1. antipolar orthorhombic HfO2, +2% strain along [100], no Poisson relaxation: r²SCAN stress along the uniaxial loading direction (positive for tension) 8.313 GPa
2. δ-Al3Ni2: HSE06 electronic density of states near the Fermi level (within about 0.2 eV) 0.203 states/eV per atom
3. Mn2SbN in #187: PBEsol+DMFT (remark: not the ground state) calculated band gap 0.00 eV
4. Cu2HgGeS2Te2 in #42: PBEsol electronic density of states near the Fermi level (within about 0.2 eV) 0.105 states/eV per atom
5. Ru2Ge in P-62m: PBEsol B_0 249 GPa
6. MgZn2-type PuOs2: PBEsol electronic density of states near the Fermi level (within about 0.4 eV) 2.166 states/eV per atom, DOS spin polarization near E_F 57.47 %, largest atomic spin magnetic moment 4.678 μB
7. K2TlPO4 in #44: MACE-MPA-0 (machine-learned potential) volume 18.2 Å3/atom
8. IrCo2Ni2Si10 in #160: revTPSS (remark: doubtful: it includes the strain energy of another functional's geometry) E_form -0.51 eV per atom
9. SnPbCd2Br4I4 in #2, (100) in-plane biaxial strain of +2.25%: rVV10 volume 37.0 Å3/atom
10. Sc2CuC2 in C2/m, -1% uniaxial strain along [001]: PET-OMat-S (machine-learned potential) (remark: doubtful: it relaxed to a cell whose proportions differ from the given one's by over 8%) volume 13.5 Å3/atom
11. Tl2AgRhCl6 in #225: PBEsol (remark: doubtful: two programs disagree under PBEsol) hole eff. mass (directional harmonic avg.) 2.510 m0
12. LiAgSn2Te2F2 in P-4m2: r²SCAN CBM effective mass 0.25 m0
13. RuIr2AgCu4 in R-3m: r²SCAN density ρ 13.39 g/cm³, average nearest-neighbor distance 2.543 angstrom, lattice constant a 4.203 angstrom, c-axis lattice parameter 20.60 angstrom, mean Ir-site bond distance (CN = 14) 2.746 angstrom
14. SrMgCr2O8 in #119: PBEsol E_form -2.22 eV per atom
15. CuAlF6 in #147: PBEsol (remark: doubtful) volume 11.1 Å3/atom
16. LaAu2Si2 in P4/nmm, on the lattice of UAu2Si2: PBEsol electronic density of states near the Fermi level (within about 0.2 eV) 0.285 states/eV per atom
17. In3Se2S in Immm: r²SCAN density ρ 6.067 g/cm³, average nearest-neighbor distance 2.839 angstrom, lattice constant a 4.080 angstrom, b-axis lattice constant 5.817 angstrom, c-axis lattice parameter 12.33 angstrom, mean In-site bond distance (CN = 6) 2.900 angstrom
18. Li2MgCl4 in #65: rSCAN CBM effective mass 0.41 m0
19. TiC in #194: BLYP electronic density of states near the Fermi level (within about 0.2 eV) 0.268 states/eV per atom, Fermi-surface average of v_F 3.987 10⁵ m/s
20. SrNi3O4 in #65: MACE-MPA-0 (machine-learned potential) minimum optical phonon frequency ω_min at the Γ point (imaginary modes negative) 79.35 cm⁻¹
21. Cd4HgS4Te in #8, (001) in-plane biaxial strain of -0.8%: Stillinger-Weber (force field) total energy per atom referenced to zero strain 1.143 meV/atom, mean biaxial stress (tension positive) -0.858 GPa
22. Fe2Pt in #12: BEEF-vdW volume 13.6 Å3/atom
23. C5H3IN2O2 in #1, pressure: 4 GPa: rVV10 (remark: doubtful) hole eff. mass (directional harmonic avg.) 1.072 m0
24. Sr3WSe6 in #12: LAK strong-absorption onset (α = 10 μm⁻¹) 0.765 eV, 589 nm reflectivity 22.26 %, refractive index n (λ = 589 nm) 1.705, optical constant k at λ = 589 nm 1.207, refractive index n (λ = 193 nm) 1.841, optical constant k at λ = 193 nm 1.885